{"formula": "ordered ZnS₀.₈Se₀.₂", "sg": "Cm", "xc": "HSE06@PBE", "computed smallest direct gap [eV]": 3.031}
{"formula": "TiMoSe2Te2", "sg": "P-6m2", "case": "on the lattice of WMoSe2Te2", "xc": "PBE+D3(BJ)", "density of states within about 0.2 eV of the Fermi level [states/eV per atom]": 0.545}
{"formula": "ordered WS₁.₂₅Se₀.₇₅", "sg": "Cm", "case": "ε = +1% along [001], all other strain components zero", "xc": "GFN1-xTB (tight binding)", "remark": "doubtful", "hole mass (harmonic mean over directions) [m_e]": 1.261}
{"formula": "RuSi₂", "sg": "Fm3̄m", "case": "lattice fixed to that of CoSi₂", "xc": "r²SCAN", "remark": "without LO-TO splitting", "highest zone-center phonon frequency [cm⁻¹]": 400}